Computed values

formula & symmetry & case & theory & remark & result \\
\hline
two-atom system of uncharged Ga and Te in free space & - & lowest state found, E(AB) − E(A) − E(B) & scalar-relativistic CCSD(T) & not checked against measurements & interaction energy (1.4 Å apart) 28.81 eV; interaction energy (1.5 Å apart) 18.08 eV; interaction energy (1.6 Å apart) 10.82 eV; interaction energy (1.8 Å apart) 2.586 eV; interaction energy (2 Å apart) -1.026 eV; interaction energy (2.2 Å apart) -2.386 eV \\
bare RuAl (110) substrate & - & F atom (in F5Mo; bonded to Mo, and to Al of the surface; F-Mo 2.20 Å, F-surface Al 1.83 Å; one of 2 alike) of reacted MoF6 (split into F5Mo (on Al and Ru) and F (on Al and Ru)), adsorbed at a surface density of 1.00 × 10¹⁴ per cm² & r2SCAN on r2SCAN+rVV10 geometries & other products may be lower & Bader charge of F (ground state) -0.82 e; Bader charge of F (with the core hole, counting its charge) -0.10 e; adsorbate's gain of Bader electrons with the core hole (which overstates the charge transfer) 0.48 \\
reaction NiCl2* + SiCl3* → NiCl* + SiCl4* on Ni-terminated δ-Ni2Si(100) (axes b < a < c) & - & - & rev-vdW-DF2 & this method missed its lab check; further bonds break past the saddle & activation barrier from the separately adsorbed reactants 1.12 eV \\
gas-phase reaction [Nb(NH2)5]2 → 2 Nb(NH2)5 & - & - & ωB97M(2)//PBE0-D3(BJ) & not checked against measurements & dissociation enthalpy at 298 K 132.1 kJ/mol \\
β-Si$_3$N$_4$(0001) with 6.0 OH/nm² and 6.0 NH/nm² & - & reaction O-H* + MoOF4 → O-MoOF3* + HF, 1.50 nm² of surface per supercell & optB88-vdW//r2SCAN+rVV10 & r2SCAN+rVV10 missed its lab check on barriers; from a constrained structure, not a true saddle; the slab has a lower form & transition-state energy (relative to the separated reactants) -0.03 eV \\
methylated a-SiO$_2$ slab modeling SiOCH, bearing 2.8 Si-CH$_3$ groups and 1.4 OH groups per nm² & - & reaction [C2H3O2]* + Ru(EtCp)(dmpd) → dmpd* + [C2H3O2]Ru(EtCp) (Ru(EtCp)(dmpd) = (2,4-dimethylpentadienyl)(ethylcyclopentadienyl)ruthenium) at a full inhibitor layer of acetic acid (bound by AcOH + OH* → C2H3O2* + H2O; 0.7 per nm²), 1.45 nm² periodic slab, gas held at 10 Pa & transition-state theory on ωB97M-V//r2SCAN+rVV10 & not checked against measurements; a higher saddle may lie on the way; from a constrained structure, not a true saddle; one patch of a glass that a learned potential made; the slab may have a lower form; with estimated vibrations & log10 of the rate constant of the reaction from the adsorbed state in s⁻¹ (250 °C) -25.6 \\
wurtzite GaN with Hf on 18.8% of the cation sites and compensating vacancies on 6.25% of the cation sites & - & stress-free, one quasi-random Ga36Hf9N48 cell & r2SCAN+rVV10 & - & effective coordination number of Ga 3.9; mean bond length of Ga 1.948 Å; effective coordination number of Hf 4.0; mean bond length of Hf 2.050 Å; effective coordination number of N 3.7; mean bond length of N 1.965 Å \\
AlCl3 adsorbed on Pt(111), with a quarter layer of O in fcc hollows (2×2) & - & coverage 0.94 per nm², intact & vdW-DF2 & not checked against measurements & adsorption energy (against half a free Al2Cl6 molecule) -1.06 eV \\
gas-phase reaction Y(EtCp)3 + H2O → Y(EtCp)2(OH) + EtCpH & - & - & PBE0-D3(BJ) & - & magnitude of the transition state's imaginary frequency 1026 cm-1; O-H distance in the transition state (breaking bond) 1.345 Å; Y-C distance in the transition state (breaking bond) 3.659 Å; C-H distance in the transition state (forming bond) 1.318 Å; Y-O distance in the transition state (forming bond) 2.202 Å \\
W (tungsten) & No. 229 & Cr_W at the unstable stacking fault along the 1/2[1$\bar{1}$1] slip path on (110) & PBEsol on r2SCAN geometries & not checked against measurements; the guest's magnetic state differs between sites; this method finds another magnetic state & segregation energy (on the site nearest the fault plane, negative if bound) -0.114 eV \\
two-atom system of uncharged Pt and Pb in free space & - & most stable electronic state found within the spin-unrestricted approach & scalar-relativistic CCSD(T) & unlike r2SCAN's & net number of unpaired spins (1.5 Å apart) 0.00 \\
bare Ru(0001) surface & - & reaction Hf(NO3)4 → HfN4O12* (with its ring open) at a full inhibitor layer of aniline (bound by aniline → C6H6N* + ½ H2; 1.9 per nm²), 1.57 nm² of surface per supercell & r2SCAN+rVV10 & not checked against measurements & reaction energy (from the separated reactants to the adsorbed products) -5.06 eV \\
hydroxylated cubic bixbyite Y$_2$O$_3$(111) with 3.1 bridging OH groups per nm² & - & reaction O-H* + MoO2Cl2 → O-MoO2Cl* + HCl (first ligand exchange), slab model with a 1.94 nm² lateral cell & r2SCAN+rVV10 & not checked against measurements & adsorption energy before reaction (negative if bound) -3.02 eV; reaction energy (from the separated reactants to the separated products) -1.12 eV; reaction energy (from the separated reactants to the separated products, at the best site found) -1.41 eV; reaction energy (from the separated reactants to the adsorbed products, before desorption) -1.55 eV; desorption energy of the gaseous product 0.43 eV \\
the gas-phase reaction AlF2 → AlF + F & - & - & a collision-limit estimate on CCSD(T)//PBE0-D3(BJ) & not checked against measurements & log10 of an upper bound on the high-pressure rate constant in s⁻¹ (200 °C) -32.8; log10 of an upper bound on the high-pressure rate constant in s⁻¹ (300 °C) -24.3; log10 of an upper bound on the high-pressure rate constant in s⁻¹ (400 °C) -18.4 \\
pristine Cu(100) & - & ordered monolayer of the amine C4H11N (R-NH2 → RNH2*, R = butyl), packing density 4.51 molecules/nm², 2 per supercell & rev-vdW-DF2 & not checked against measurements; not every molecule is bonded to the surface & reaction energy per molecule (from the uncoated surface and the gas, negative if favourable) -0.93 eV; reaction energy per area (from the uncoated surface and the gas, negative if favourable) -4.2 eV/nm² \\
Rh (rhodium) & No. 225 & Pt_Rh at the unstable stacking fault along the 1/6[11$\bar{2}$] slip path on (111) & r2SCAN & not checked against measurements & segregation energy (on the site nearest the fault plane, negative if bound) -0.058 eV; change in the fault energy per 1% of sites (estimated for a dilute random solution) -1.2 mJ/m² \\